Formula; Space group; Method; Result
Fr2Co3S4; Ibam; r2SCAN+rVV10; Co spin moment magnitude (with SOC) 2.19 Bohr magnetons
Y3Fe2Si3; Cmcm; r2SCAN; "main component V_zz of the EFG tensor at Fe 2.58 ×10²¹ V/m²; EFG asymmetry (Fe) 0.55"
Li3AuGa2; I4_1/amd; r2SCAN; ρλ along the worst axis 16.4 ×10⁻¹⁶ Ω m²
CaNiZnSi2; I-4m2; r2SCAN; "L* (CIELAB colour) 69; a* -2; yellowness (b*) -6; chroma C* 6"